Simulation summary

DFT (r2SCAN) gives Sr2PdAl3 (P63/mmc) an elastic tensor component C11 of 92.1 GPa, an elastic tensor component C12 of 24.0 GPa, an elastic tensor component C13 of 39.1 GPa, an elastic tensor component C33 of 124 GPa and an elastic tensor component C44 of 41.2 GPa.

DFT (r2SCAN) gives YSc5S6 (C2/m) an elastic tensor component C44 of 84.7 GPa, an elastic tensor component C55 of 83.7 GPa, an elastic tensor component C66 of 59.6 GPa, an elastic tensor component C15 of -34.5 GPa, an elastic tensor component C25 of 34.7 GPa and an elastic tensor component C35 of 0.0 GPa.

r2SCAN+rVV10 predicts that the indium aluminum sulfide InAlS2 (C2/c, #15) has an elastic tensor component C46 of -7.0 GPa.

DFT (r2SCAN) gives Sc6AsS5 (C2/m, #12) an elastic tensor component C44 of 82.2 GPa, an elastic tensor component C55 of 81.4 GPa, an elastic tensor component C66 of 60.5 GPa, an elastic tensor component C15 of -28.7 GPa, an elastic tensor component C25 of 29.3 GPa and an elastic tensor component C35 of -0.7 GPa.

DFT (r2SCAN) gives InVO4 (indium vanadate) (Pnc2, #30) an elastic tensor component C11 of 290 GPa, an elastic tensor component C12 of 152 GPa, an elastic tensor component C13 of 99.5 GPa, an elastic tensor component C22 of 221 GPa, an elastic tensor component C23 of 101 GPa and an elastic tensor component C33 of 160 GPa.

DFT (r2SCAN) gives Ba2SrGa2O6 (I4/mmm) an elastic tensor component C11 of 180 GPa, an elastic tensor component C12 of 131 GPa, an elastic tensor component C13 of 56.9 GPa, an elastic tensor component C33 of 178 GPa, an elastic tensor component C44 of 46.0 GPa and an elastic tensor component C66 of 117 GPa.

r2SCAN+rVV10 predicts that Ba2SiS4 (P21/m) has an elastic tensor component C46 of -2.8 GPa.

DFT (r2SCAN) gives the manganese phosphide Mn3P4 (C2/m, #12) an elastic tensor component C44 of 101 GPa, an elastic tensor component C55 of 108 GPa, an elastic tensor component C66 of 113 GPa, an elastic tensor component C15 of -26.6 GPa, an elastic tensor component C25 of 25.2 GPa and an elastic tensor component C35 of 12.0 GPa.

DFT (r2SCAN) gives the Sr-Ag-Sn compound Sr3Ag2Sn4 (C2/m, #12) an elastic tensor component C44 of 23.8 GPa, an elastic tensor component C55 of 16.5 GPa, an elastic tensor component C66 of 36.5 GPa, an elastic tensor component C15 of -3.1 GPa, an elastic tensor component C25 of 1.6 GPa and an elastic tensor component C35 of -2.2 GPa.

r2SCAN+rVV10 predicts that In2SeS2 (I41md, #109) has an elastic tensor component C11 of 45.9 GPa, an elastic tensor component C12 of 8.6 GPa, an elastic tensor component C13 of 10.2 GPa, an elastic tensor component C33 of 36.0 GPa, an elastic tensor component C44 of 13.7 GPa and an elastic tensor component C66 of 6.1 GPa.

r2SCAN+rVV10 gives Sc2CF2 (R-3m) an elastic tensor component C11 of 266 GPa, an elastic tensor component C12 of 61.1 GPa, an elastic tensor component C13 of 15.8 GPa, an elastic tensor component C33 of 48.8 GPa, an elastic tensor component C44 of 13.2 GPa and an elastic tensor component C14 of -8.7 GPa.

r2SCAN+rVV10 predicts that the rubidium copper bromide RbCuBr3 (I4/mmm, #139) has an elastic tensor component C11 of 46.9 GPa, an elastic tensor component C12 of 18.9 GPa, an elastic tensor component C13 of 8.8 GPa, an elastic tensor component C33 of 29.2 GPa, an elastic tensor component C44 of 10.0 GPa and an elastic tensor component C66 of 1.5 GPa.

DFT (r2SCAN) gives La3Zn2Sn2 (Immm) an elastic tensor component C44 of 26.6 GPa, an elastic tensor component C55 of 33.2 GPa and an elastic tensor component C66 of 50.7 GPa.

DFT (r2SCAN) predicts that Ba3In2(PO4)4 (P21/c, #14) has an elastic tensor component C46 of -0.6 GPa.

DFT (r2SCAN) predicts that the gadolinium lutetium oxide GdLuO3 (Pnma, #62) has an elastic tensor component C44 of 70.2 GPa, an elastic tensor component C55 of 74.4 GPa and an elastic tensor component C66 of 82.6 GPa.

r2SCAN+rVV10 gives the thallium holmium sulfide TlHoS2 (R-3m, #166) an elastic tensor component C11 of 99.7 GPa, an elastic tensor component C12 of 27.7 GPa, an elastic tensor component C13 of 34.4 GPa, an elastic tensor component C33 of 95.0 GPa, an elastic tensor component C44 of 31.4 GPa and an elastic tensor component C14 of 12.1 GPa.

DFT (r2SCAN) gives the osmium boride Os2B3 (P63/mmc, #194) an elastic tensor component C11 of 566 GPa, an elastic tensor component C12 of 211 GPa, an elastic tensor component C13 of 197 GPa, an elastic tensor component C33 of 933 GPa and an elastic tensor component C44 of 227 GPa.

DFT (r2SCAN) predicts that the Ba-Ir-Pd-Ag compound Ba6IrPdAg2 (R3, #146) has an elastic tensor component C11 of 30.4 GPa, an elastic tensor component C12 of 17.1 GPa, an elastic tensor component C13 of 17.5 GPa, an elastic tensor component C33 of 27.2 GPa, an elastic tensor component C44 of 10.0 GPa and an elastic tensor component C14 of -1.0 GPa.

DFT (r2SCAN) predicts that the La-Mg-Ag compound La5Mg4Ag (P4/mmm, #123) has an elastic tensor component C11 of 53.1 GPa, an elastic tensor component C12 of 31.5 GPa, an elastic tensor component C13 of 30.8 GPa, an elastic tensor component C33 of 46.1 GPa, an elastic tensor component C44 of 30.1 GPa and an elastic tensor component C66 of 36.2 GPa.

r2SCAN+rVV10 gives Y6Si2SbSe3 (C2/m, #12) an elastic tensor component C11 of 159 GPa, an elastic tensor component C12 of 27.5 GPa, an elastic tensor component C13 of 28.6 GPa, an elastic tensor component C22 of 134 GPa, an elastic tensor component C23 of 59.5 GPa and an elastic tensor component C33 of 131 GPa.

r2SCAN+rVV10 gives Ba3Ga2Sb4 (C2/m) an elastic tensor component C11 of 62.1 GPa, an elastic tensor component C12 of 21.1 GPa, an elastic tensor component C13 of 17.0 GPa, an elastic tensor component C22 of 56.6 GPa, an elastic tensor component C23 of 35.2 GPa and an elastic tensor component C33 of 55.7 GPa.

DFT (r2SCAN) gives the Sr-Ag-Sn compound Sr3AgSn3 (C2/m, #12) an elastic tensor component C44 of 31.4 GPa, an elastic tensor component C55 of 26.2 GPa, an elastic tensor component C66 of 22.7 GPa, an elastic tensor component C15 of 4.7 GPa, an elastic tensor component C25 of 2.0 GPa and an elastic tensor component C35 of 3.0 GPa.

DFT (r2SCAN) gives Sr2MnCu3Ge4 (P-4m2) an elastic tensor component C11 of 127 GPa, an elastic tensor component C12 of 40.1 GPa, an elastic tensor component C13 of 54.6 GPa, an elastic tensor component C33 of 122 GPa, an elastic tensor component C44 of 50.0 GPa and an elastic tensor component C66 of 37.6 GPa.

DFT (r2SCAN) predicts that the Ta-Al compound TaAl (Cmmm, #65) has an elastic tensor component C11 of 188 GPa, an elastic tensor component C12 of 185 GPa, an elastic tensor component C13 of 132 GPa, an elastic tensor component C22 of 245 GPa, an elastic tensor component C23 of 98.7 GPa and an elastic tensor component C33 of 243 GPa.

DFT (r2SCAN) predicts that the gallium titanium vanadium selenide GaTi3VSe8 (R3m, #160) has an elastic tensor component C11 of 114 GPa, an elastic tensor component C12 of 37.8 GPa, an elastic tensor component C13 of 28.7 GPa, an elastic tensor component C33 of 102 GPa, an elastic tensor component C44 of 30.7 GPa and an elastic tensor component C14 of 5.5 GPa.

DFT (r2SCAN) predicts that the Mg-Au-Al compound Mg3Au4Al4 (Immm, #71) has an elastic tensor component C44 of 13.8 GPa, an elastic tensor component C55 of 23.3 GPa and an elastic tensor component C66 of 49.9 GPa.

DFT (r2SCAN) gives the Ba-Zn-Al compound Ba3Zn4Al2 (C2/m, #12) an elastic tensor component C11 of 64.3 GPa, an elastic tensor component C12 of 16.7 GPa, an elastic tensor component C13 of 20.4 GPa, an elastic tensor component C22 of 86.2 GPa, an elastic tensor component C23 of 20.2 GPa and an elastic tensor component C33 of 51.6 GPa.

DFT (r2SCAN) predicts that LaGdCu2O2S2 (P4mm, #99) has an elastic tensor component C11 of 190 GPa, an elastic tensor component C12 of 51.1 GPa, an elastic tensor component C13 of 63.0 GPa, an elastic tensor component C33 of 122 GPa, an elastic tensor component C44 of 29.7 GPa and an elastic tensor component C66 of 47.5 GPa.

DFT (r2SCAN) gives the Ni-Pd compound NiPd3 (P4/mmm, #123) an elastic tensor component C11 of 280 GPa, an elastic tensor component C12 of 117 GPa, an elastic tensor component C13 of 164 GPa, an elastic tensor component C33 of 234 GPa, an elastic tensor component C44 of 101 GPa and an elastic tensor component C66 of 58.1 GPa.

DFT (r2SCAN) gives the cadmium beryllium selenide CdBeSe2 (Cm, #8) an elastic tensor component C44 of 31.8 GPa, an elastic tensor component C55 of 31.0 GPa, an elastic tensor component C66 of 21.0 GPa, an elastic tensor component C15 of 1.8 GPa, an elastic tensor component C25 of 6.4 GPa and an elastic tensor component C35 of -10.2 GPa.

DFT (r2SCAN) gives YS2 (yttrium disulfide) (C2/m, #12) an elastic tensor component C46 of 3.9 GPa.

DFT (r2SCAN) gives the V-Mn-Zn compound VMn2Zn (P4/mmm, #123) an elastic tensor component C11 of 166 GPa, an elastic tensor component C12 of 82.5 GPa, an elastic tensor component C13 of 52.5 GPa, an elastic tensor component C33 of 207 GPa, an elastic tensor component C44 of 95.5 GPa and an elastic tensor component C66 of 113 GPa.